PBEsol on HSE06 geometries gives B on Si's site next to Cl on C's site in 4H-SiC [P63mc] (4H polytype, charge -1, spin 1/2, on the hexagonal site of C and the quasi-cubic site of Si, about C1 symmetry, nucleus: Si with 4 C at 1.88 to 1.90 Å, 2.67 Å from the atom with the most spin) (remark: the isotropic part lacks core polarization) a ²⁹Si isotropic hyperfine coupling constant of -11.9 MHz and an anisotropic ²⁹Si hyperfine constant b (A∥ = a + 2b) of -1.75 MHz. r²SCAN on HSE06 geometries gives Pb_Si in β-silicon nitride (charge -1, spin 1/2, about Cs symmetry, nucleus: Si with 4 N at 1.70 to 1.73 Å, 5.89 Å from the atom with the most spin, mean of 2 alike) (remark: this charge is never the stable one; the isotropic part lacks core polarization) a ²⁹Si isotropic hyperfine coupling constant of -10.6 MHz and an anisotropic ²⁹Si hyperfine constant b (A∥ = a + 2b) of -0.51 MHz.